## InGaN2 [No. 122], +1% biaxial strain in the (001) plane
r2SCAN results
εzz (z normal to the (001) plane): -1.280 %

## europium dicarbide [No. 139], +1% biaxial strain in the (001) plane
PBEsol results
εzz (z normal to the (001) plane): 0.038 %

## chalcopyrite ZnSnP2 [I-42d], +2% biaxial strain in the (001) plane
PBEsol results
εzz (z normal to the (001) plane): -2.002 %

## SrNiSi [No. 129], -0.5% biaxial strain in the (001) plane
r2SCAN results
εzz (z normal to the (001) plane): 0.478 %

## TaN [I41md], +0.8% biaxial strain in the (001) plane
r2SCAN results
εzz (z normal to the (001) plane): -0.354 %

## ZrSe2Br2 [No. 12], -2.4% biaxial strain in the (001) plane
HSE06+D3 results
remark: doubtful: the result may have an error that comes from the set-up or the analysis
εzz (z normal to the (001) plane): 1.524 %

## aluminum monoxycarbide [No. 115], +1.5% biaxial strain in the (001) plane
r2SCAN results
εzz (z normal to the (001) plane): -2.146 %

## Ti4RhPd [No. 123], -1% biaxial strain in the (001) plane
r2SCAN results
εzz (z normal to the (001) plane): 1.452 %

## AgCd2AlTe4 [No. 121], -1.5% biaxial strain in the (001) plane
HSE06 results
εzz (z normal to the (001) plane): 1.932 %

## Li2MnSnSe4 [No. 82], -3% biaxial strain in the (001) plane
HSE06 results
εzz (z normal to the (001) plane): 3.539 %

## NbVF6 [No. 139], +3% biaxial strain in the (001) plane
PBEsol results
εzz (z normal to the (001) plane): -0.409 %

## Na3H2At [I4/mmm], +1% biaxial strain in the (001) plane
r2SCAN results
εzz (z normal to the (001) plane): -0.377 %

## ZnHfN2 [I-42d], +0.8% biaxial strain in the (001) plane
r2SCAN results
εzz (z normal to the (001) plane): -0.976 %

## Zr2SiAsTe2 [No. 115], +2.25% biaxial strain in the (001) plane
r²SCAN+D3(BJ) results
εzz (z normal to the (001) plane): -2.656 %

## MoPtAl2 [No. 123], -1% biaxial strain in the (001) plane
r2SCAN results
εzz (z normal to the (001) plane): 1.854 %

## TiSnO4 [No. 119], +3% biaxial strain in the (001) plane
r2SCAN results
εzz (z normal to the (001) plane): -3.439 %